orthorhombic Ta$_4$CdRh$_{11}$ in Amm2, closely spaced dopants by r²SCAN+SOC (remark: doubtful: it includes the strain energy of another functional's geometry) → E$_{int}$ of the pair (< 0 for attraction) -0.223 eV
monoclinic Ga$_{15}$Al$_9$Se$_{12}$P$_2$S$_{10}$ in Cm, distant dopant pair by TM (remark: doubtful: it includes the strain energy of another functional's geometry) → E$_{int}$ of the pair (< 0 for attraction) -0.295 eV
Zr2Rh25 in Immm, close pair by GFN1-xTB (tight binding) → E$_{int}$ of the pair (< 0 for attraction) 0.862 eV
Pt4In7Fe in Fd-3m, far pair by DFT-r2SCAN (remark: doubtful: the run may have ended in a false, metastable or unconverged electronic or spin state) → E$_{int}$ of the pair (< 0 for attraction) -0.156 eV
triclinic Sc$_9$NbGe$_6$ in P1, middle dopant pair by DFT-PBEsol → E$_{int}$ of the pair (< 0 for attraction) 0.035 eV
rhombohedral Ti$_8$PbO$_9$ in R3m, distant dopant pair by PET-MAD-S 1.6 (machine-learned potential) → E$_{int}$ of the pair (< 0 for attraction) -0.472 eV
monoclinic ZnIn$_6$P$_5$As$_2$ in C2, middle dopant pair by r²SCAN+SOC (remark: doubtful: it includes the strain energy of another functional's geometry) → E$_{int}$ of the pair (< 0 for attraction) 0.075 eV
trigonal Ta$_2$Mo$_2$Si$_2$BC$_5$ in P3m1, distant dopant pair by DFT-HSE06 (remark: doubtful: it includes the strain energy of another functional's geometry) → E$_{int}$ of the pair (< 0 for attraction) 0.519 eV